First-principles data

With MACE-MPA-0 (machine-learned potential), we obtain for the neutral nitrogen vacancy (site 4 of 4) in α-Ge$_{3}$N$_{4}$ (Ge-rich case, periodic cell with 28 atoms) an energy of formation of 1.70 eV. Calculations on an isolated sheet of MoReS$_{4}$ (space group Cm) (layer count 1) with PBE yield a DOS within ~0.2 eV of E$_{F}$ of 0.503 states/eV per atom. With vdW-DF2, we obtain for Fe substituting for Ga (site 6 of 8) in Ga4Se3S (space group P3m1) (1 in 24) (remark: doubtful: it includes the strain energy of another functional's geometry) a substitution energy of 1.26 eV. With LDA, we obtain for C$_{4}$NbTa$_{2}$Ti (space group P2/m) (remark: doubtful: it includes the strain energy of another functional's geometry) a ΔH$_{f}$ of -0.75 eV atom⁻¹. With HSE06@PBE, we obtain for a (100) film of ZrO2 (about 7 Å thick, with Se for the outermost O) (remark: doubtful: the step to a band edge, which was taken from another method's bands, may not hold here) a calculated direct gap E$_{g}$,dir of 1.225 eV. With PBE+D3(BJ), we obtain for Al$_{5}$As$_{2}$GaN$_{4}$ (space group P3m1) a DOS within ~0.4 eV of E$_{F}$ of 0.128 states/eV per atom. With PBE+D3, we obtain for the (110) surface of MgZnO2 (space group P4/mmm) (10.6 Å film) (remark: doubtful: it includes the strain energy of another functional's geometry) a surface energy γ of 1.17 J m⁻². With PBEsol, we obtain for a neutral Fe vacancy in NaFe4Sb12 (space group Im-3) (34-atom cell) a DOS within ~0.4 eV of E$_{F}$ of 0.712 states/eV per atom, a spin polarization around the Fermi energy of -29.91 %, a total spin magnetic moment of the cell of 3.235 μ_B and a maximum local spin moment of 0.727 μ_B. Calculations on BGaP$_{2}$ (space group P$\bar{4}$m2) with PBEsol yield a calculated electronic gap between occupied and empty levels of 0.170 eV. With PET-OMat-S (machine-learned potential), we obtain for the (001) facet of GeO$_{2}$ (space group I4$_{1}$/amd) (13.7 Å thin film) a surface energy γ of 1.68 J m⁻². With SevenNet-l3i5 (machine-learned potential), we obtain for Ga substituting for Si (site 2 of 2) in HfZrSi2O8 (space group I-4m2) (1 in 6) a substitution energy of 5.52 eV. With PBE, we obtain for the (100) facet of MnO$_{4}$V (space group Cmmm) (6.4 Å thin film) an electron work function of 6.27 eV.